According to PBEsol, NaO₃Br (space group R3m, rhombohedral) (remark: without LO-TO splitting) has a top optical phonon of 772 cm⁻¹.